- rhombohedral GeTe: r²SCAN electronic part of the relative permittivity at the r²SCAN level 38.92; vs experiment: electronic permittivity = 36 (295 K)
- ZrSnO₄ (zirconium tin oxide) in Cmmm, No. 65: r2SCAN with independent particles and HSE06's gap, at 589 nm birefringence at 589 nm (if below the direct band gap) 0.120, refractive index at 589 nm (for photon energies below the direct gap) 2.03
- NbO(PO4) in P4/n: r²SCAN net magnetization 0.00 μB per atom
- rock-salt RbBr: HSE06 calculated smallest direct gap 5.44 eV; vs experiment: band gap = 7.4 eV (rocksalt)
- ZnBeSi2N4 in P21: Meep, on r2SCAN with the gap of HSE06 wire-grid polarizer extinction ratio at 193 nm 2.2 dB, wire-grid transmittance T at λ = 193 nm 80 %
- Pb₂SeS in R3̄m, No. 166: perturbation theory (r2SCAN) AMSET input high-frequency relative permittivity 15.4
- Ta2Pt3Se8 in Pbam: r²SCAN calculated E_g 0.86 eV
- HfCoGe in P-62m: r²SCAN volume per atom 15.2 Å³/atom
- CdCaSi₂P₄ in I4̄, No. 82: r²SCAN calculated E_g 1.20 eV
- Mg₂Si₂Sb₃P in C2, No. 5: HSE06 calculated smallest direct gap 1.39 eV
- La₅Sb₄Te (010) surface in Immm, No. 71: r2SCAN+rVV10 specific surface energy 0.67 J/m^2
- PtSi (platinum silicide) in P2₁2₁2₁, No. 19: r²SCAN net magnetization 0.00 μB per atom
- alpha-BaZn2As2 in Pnma: r2SCAN+rVV10 with independent particles and HSE06's gap polarization-dependent absorption edge shift 0.15 eV, IPA optical dielectric constant 12.00, photovoltaic efficiency limit for an absorber thickness of 500 nm 13.3 %, abs. coeff. (589 nm) 13.24 per μm
- Sc7Rh2Se2 in Imm2, (001) surface: r²SCAN specific surface energy 1.10 J/m^2
- sulvanite VCu₃S₄: HSE06 calculated smallest direct gap 2.37 eV
- NiMgGe₂O₆ in C2/c, No. 15: r²SCAN (remark: without scattering by spins) lattice thermal conductivity along the a axis at room temperature from the Boltzmann transport equation with r2SCAN 11.05 W m⁻¹ K⁻¹, κ_ph(300 K) parallel to b from the Peierls–Boltzmann equation at the r²SCAN level 10.65 W m⁻¹ K⁻¹, c-axis phonon thermal conductivity κ_ph at room temperature (Boltzmann transport equation, r²SCAN meta-GGA) 16.79 W m⁻¹ K⁻¹, r2SCAN-BTE orientationally averaged lattice thermal conductivity at room temperature in the isotopically pure limit 13.41 W m⁻¹ K⁻¹, lattice contribution to the thermal conductivity at room temperature, maximized over direction (Boltzmann equation, r2SCAN functional) 18.08 W m⁻¹ K⁻¹
- Ba₂GeTe₄ in Ama2, No. 40: HSE06 volume per atom 40.0 Å³/atom
- ScAlO3 perovskite in Pnma: a model fitted to full electron-phonon transport (PBEsol, on bands fitted to HSE06's) n-type PF_max (averaged over directions, model fitted to full electron-phonon matrix elements) 5.5 μW/(cm K²)
- Hf₅Al₃C (hafnium aluminum carbide) in P6₃/mcm, No. 193: r²SCAN calculated E_g 0.00 eV
- Ca(BrO₃)₂·H₂O (010) surface in P2₁/c, No. 14: r²SCAN (remark: perhaps lowered by a distortion) specific surface energy 0.35 J/m^2
- CuZn₂AlTe₄ (copper zinc aluminum telluride) in I4̄2m, No. 121: r2SCAN+rVV10 theoretical density 5.50 g cm⁻³, energy relative to competing phases -1 meV/atom, crystal binding energy relative to isolated atoms 3.11 eV per atom
- Sb₄PSe₇ in P3̄m1, No. 164: rev-vdW-DF2 theoretical density 5.74 g cm⁻³, energy relative to competing phases 75 meV/atom, Fermi-level density of states 0.30 per eV per atom
- SnO₅Se in C2/c, No. 15, gap: G0W0: derived from HSE06, and from the Bethe-Salpeter equation (on r2SCAN's bands, from G0W0's gap), with any spin-orbit correction excitation energy of the lowest optically active exciton, including any spin-orbit correction 4.38 eV
- Gd3CuO6 in P-1: r2SCAN+U with independent particles and r2SCAN+U's gap polarization-dependent absorption edge shift 0.11 eV, IPA optical dielectric constant 6.18, abs. coeff. (589 nm) 18.77 per μm, photovoltaic efficiency limit for an absorber thickness of 30 nm 9.52 %